Calculated properties

According to LAK with a full core hole on r2SCAN geometries, an O atom (neighbours Ga at 1.85 Å (which has 4 O), Ga at 1.89 Å (4 O), Zn at 1.91 Å (3 O)) in amorphous InGaZnO4 with a low mass density of 4.75 g cm⁻³ (no defects, quench #2, broadening = 1 eV, energy calibrated to expt. ZnO peak) (remark: such values missed their lab check; a learned potential made the glass) has an O K-edge onset energy (σ = 0.25 Mb) of 532.75 eV, a center of gravity of the O K-edge absorption from 528 to 548 eV of 538.30 eV, an O K-edge NEXAFS peak position (1st of 2) of 534.2 eV and a position of the 2nd of 2 oxygen K-edge absorption peaks of 540.9 eV.